At the GGA-PBEsol level, a (001) slab of PdNi₅Al₆ (space group C2/m, monoclinic) (18.4 Å film) shows a ⟨dNN⟩ of 2.468 Å, a vertical distance between the film's topmost and bottommost nuclei of 16.61 Å and a minimum distance between any two atoms of 2.405 Å.
According to GGA-PBEsol, a (100) slab of monoclinic NaNiO₂ (10.0 Å film) has a ⟨dNN⟩ of 1.970 Å, a vertical distance between the film's topmost and bottommost nuclei of 9.460 Å and a minimum distance between any two atoms of 1.829 Å.
At the rev-vdW-DF2 level, a sheet of CdGeSe₂ (space group R3m, rhombohedral) (4 layers) shows a ⟨dNN⟩ of 2.606 Å, a thickness t measured between outermost atomic centres of 28.28 Å and an average interlayer distance d of 7.783 Å.
At the GGA-PBEsol level, the (010) surface of Pt2Mo-type VNi2 (space group Immm) (8.8 Å film) shows a ⟨dNN⟩ of 2.459 Å, a vertical distance between the film's topmost and bottommost nuclei of 7.041 Å and a minimum distance between any two atoms of 2.427 Å.